First-principles data

formula & space group & case & method & result & experiment \\
\hline
Cu4TiS4 & I-42m & - & HISS+SOC & computed smallest direct gap 3.049 eV & - \\
w-BAs & - & external pressure of 16 GPa & GLLB-SC & computed smallest direct gap 3.020 eV & BAs (F-43m) at ambient pressure: smallest direct gap 4.12 eV (298 K, ellipsometry) \\
Zr2S3Se & Pm & - & rev-vdW-DF2 & computed smallest direct gap 0.770 eV & - \\
CaPbF$_{6}$ & Fm$\bar{3}$m & - & evGW0@PBEsol & computed smallest direct gap 7.782 eV & - \\
TiSiC$_{2}$ & P$\bar{4}$m2 & uniaxial [001] strain of -1% & HSE12s & computed smallest direct gap 1.085 eV & - \\
Mg$_{2}$BeHg$_{3}$Te$_{6}$ & P3m1 & - & r²SCAN & computed smallest direct gap 0.368 eV & - \\
CaYAgTe$_{3}$ & Cmcm & - & HSE12s+SOC & computed smallest direct gap 1.385 eV & - \\
Rb$_{2}$TeBr$_{4}$I$_{2}$ & I4/m & - & HISS & computed smallest direct gap 2.963 eV; hole mass (harmonic mean over directions) 1.012 m_e; shear modulus (Hill average) 3.89 GPa; Young's modulus (Hill average) 10.01 GPa; elastic constant C11 12.92 GPa; elastic constant C12 3.51 GPa & - \\